DFT results

B7N4P3 [R3m] (+1.5% biaxial strain in the (0001) plane, other dimensions held) was studied in DFT-r2SCAN, where its density of states within about 0.4 eV of the Fermi level equals 0.026 states/eV per atom.